DFT-r2SCAN predicts that Mn<sub>5</sub>Rh<sub>4</sub>Te<sub>5</sub> (I-4, no. 82) has a largest atomic magnetic moment of 4.12 μ_B, a μ<sub>0M</sub> of 0.88 T, an absolute spin polarisation at the Fermi level of 73 % and a magnetic energy difference ΔE = E<sub>other</sub> − E<sub>FM</sub> (lowest-energy other order) of 50 meV per magnetic atom.

r2SCAN+rVV10 gives Cs2IrBr6 (Fm-3m) a largest atomic magnetic moment of 0.53 μ_B, a μ<sub>0M</sub> of 0.04 T, an absolute spin polarisation at the Fermi level of 100 % and a magnetic energy difference ΔE = E<sub>other</sub> − E<sub>FM</sub> (lowest-energy other order) of 18 meV per magnetic atom.

DFT-r2SCAN predicts that ZrMnFeRh<sub>5</sub> (P4/mmm, no. 123) has a largest atomic magnetic moment of 3.72 μ_B, a μ<sub>0M</sub> of 0.00 T, an absolute spin polarisation at the Fermi level of 0.0 % and a magnetic energy difference ΔE = E<sub>other</sub> − E<sub>FM</sub> (lowest-energy other order) of -88 meV per magnetic atom.

r2SCAN+rVV10 predicts that PdRuF<sub>7</sub> (Cccm, no. 66) has a largest atomic magnetic moment of 1.54 μ_B, a μ<sub>0M</sub> of 0.00 T and a magnetic energy difference ΔE = E<sub>other</sub> − E<sub>FM</sub> (lowest-energy other order) of -96 meV per magnetic atom.

r2SCAN+rVV10 predicts that K<sub>2</sub>AgFeI<sub>6</sub> (P2<sub>1</sub>/c, no. 14) has a largest atomic magnetic moment of 3.81 μ_B, a μ<sub>0M</sub> of 0.00 T and a magnetic energy difference ΔE = E<sub>other</sub> − E<sub>FM</sub> (lowest-energy other order) of -48 meV per magnetic atom.

DFT-r2SCAN predicts that InMoF<sub>6</sub> (Imma, no. 74) has a largest atomic magnetic moment of 1.71 μ_B, a μ<sub>0M</sub> of 0.00 T and a magnetic energy difference ΔE = E<sub>other</sub> − E<sub>FM</sub> (lowest-energy other order) of -17 meV per magnetic atom.

DFT-r2SCAN gives Mn<sub>2</sub>SiO<sub>4</sub> (Pc, no. 7) a largest atomic magnetic moment of 3.96 μ_B, a μ<sub>0M</sub> of 0.00 T and a magnetic energy difference ΔE = E<sub>other</sub> − E<sub>FM</sub> (lowest-energy other order) of -126.8 meV per magnetic atom. Measurements on Mn2SiO4 (tephroite, Pnma) find an ordered moment of 2.56 μB (single crystal, for Mn, 20 K, M1 site, antiferromagnetic component, in applied magnetic field, polarized neutron diffraction).

DFT-r2SCAN gives Fe<sub>2</sub>AsS<sub>3</sub> (Pm, no. 6) a largest atomic magnetic moment of 1.00 μ_B, a μ<sub>0M</sub> of 0.00 T, an absolute spin polarisation at the Fermi level of 0.0 % and a magnetic energy difference ΔE = E<sub>other</sub> − E<sub>FM</sub> (lowest-energy other order) of -6 meV per magnetic atom.